Simulation summary

compound; space group; measured; theory; remark; result
ZnKB3O6; P-1; -; r²SCAN; -; "high-frequency edge of the phonon DOS 1530 1/cm; frequency of the uppermost LO branch as q → 0 1530 1/cm; ⟨ωph⟩ 571 1/cm; Debye temperature from the first moment of the phonon density of states 1096 K; widest gap in the phonon density of states 82 1/cm; ZPVE 106.2 meV atom⁻¹"
kyanite (Al2SiO5); P-1; Al2SiO5 (sillimanite, Pnma): Debye temperature = 772 K (from elastic constants); r²SCAN; -; "high-frequency edge of the phonon DOS 1094 1/cm; frequency of the uppermost LO branch as q → 0 1093 1/cm; ⟨ωph⟩ 529 1/cm; Debye temperature from the first moment of the phonon density of states 1015 K; widest gap in the phonon density of states 96 1/cm; ZPVE 98.4 meV atom⁻¹"
dicopper tin trisulfide; Cmc2_1; -; r²SCAN; may be too low, without LO-TO splitting; high-frequency edge of the phonon DOS 366 1/cm
lithium cobalt phosphate; C2/c; -; r²SCAN+U; -; "high-frequency edge of the phonon DOS 1155 1/cm; frequency of the uppermost LO branch as q → 0 1155 1/cm; ⟨ωph⟩ 466 1/cm; Debye temperature from the first moment of the phonon density of states 894 K; widest gap in the phonon density of states 259 1/cm; ZPVE 86.7 meV atom⁻¹"
BaBOF3; P21/c; -; r²SCAN; -; "high-frequency edge of the phonon DOS 1236 1/cm; ⟨ωph⟩ 413 1/cm; Debye temperature from the first moment of the phonon density of states 792 K; widest gap in the phonon density of states 56 1/cm; ZPVE 76.8 meV atom⁻¹; gravimetric heat capacity at constant volume (298 K) 0.485 J/g·K"
rhombohedral Bi2Se3; R-3m; Debye temperature = 182 K; r²SCAN+rVV10; -; "high-frequency edge of the phonon DOS 183 1/cm; ⟨ωph⟩ 103 1/cm; Debye temperature from the first moment of the phonon density of states 198 K; widest gap in the phonon density of states 0 1/cm; ZPVE 19.2 meV atom⁻¹; gravimetric heat capacity at constant volume (298 K) 0.186 J/g·K"
BiGeTe3; C2/m; -; r²SCAN+rVV10; may be too low, without LO-TO splitting; high-frequency edge of the phonon DOS 175 1/cm
vanadium(III) chloride; P-1; -; r²SCAN+U+rVV10; -; "high-frequency edge of the phonon DOS 393 1/cm; frequency of the uppermost LO branch as q → 0 393 1/cm; ⟨ωph⟩ 207 1/cm; Debye temperature from the first moment of the phonon density of states 396 K; widest gap in the phonon density of states 15 1/cm; ZPVE 38.4 meV atom⁻¹"
NiCu2O4; C2/c; -; r²SCAN+U; -; "high-frequency edge of the phonon DOS 699 1/cm; frequency of the uppermost LO branch as q → 0 699 1/cm; ⟨ωph⟩ 375 1/cm; Debye temperature from the first moment of the phonon density of states 719 K; widest gap in the phonon density of states 0 1/cm; ZPVE 69.7 meV atom⁻¹"
TiFeTe; F-43m; -; r²SCAN; -; "high-frequency edge of the phonon DOS 363 1/cm; frequency of the uppermost LO branch as q → 0 363 1/cm; ⟨ωph⟩ 217 1/cm; Debye temperature from the first moment of the phonon density of states 416 K; widest gap in the phonon density of states 20 1/cm; ZPVE 40.3 meV atom⁻¹"
VCa5O6; C2/m; -; r²SCAN+U; -; "high-frequency edge of the phonon DOS 553 1/cm; frequency of the uppermost LO branch as q → 0 552 1/cm; ⟨ωph⟩ 304 1/cm; Debye temperature from the first moment of the phonon density of states 584 K; widest gap in the phonon density of states 0 1/cm; ZPVE 56.6 meV atom⁻¹"
MoMnSe4; P-6m2; -; r²SCAN+rVV10; may be too low, without LO-TO splitting; high-frequency edge of the phonon DOS 349 1/cm
GaV3O9; C2/c; -; r²SCAN; -; "high-frequency edge of the phonon DOS 1054 1/cm; frequency of the uppermost LO branch as q → 0 1054 1/cm"
spodiosite-type CrCa2O4Cl; -; -; r²SCAN+U; -; "high-frequency edge of the phonon DOS 931 1/cm; frequency of the uppermost LO branch as q → 0 918 1/cm; ⟨ωph⟩ 331 1/cm; Debye temperature from the first moment of the phonon density of states 636 K; widest gap in the phonon density of states 257 1/cm; ZPVE 61.6 meV atom⁻¹"
chalcopyrite copper aluminum diselenide; I-42d; -; r²SCAN; -; "high-frequency edge of the phonon DOS 388 1/cm; frequency of the uppermost LO branch as q → 0 388 1/cm; ⟨ωph⟩ 187 1/cm; Debye temperature from the first moment of the phonon density of states 359 K; widest gap in the phonon density of states 119 1/cm; ZPVE 34.8 meV atom⁻¹"
RhKF6; R-3; -; r²SCAN; -; "high-frequency edge of the phonon DOS 698 1/cm; frequency of the uppermost LO branch as q → 0 693 1/cm; ⟨ωph⟩ 273 1/cm; Debye temperature from the first moment of the phonon density of states 523 K; widest gap in the phonon density of states 72 1/cm; ZPVE 50.7 meV atom⁻¹"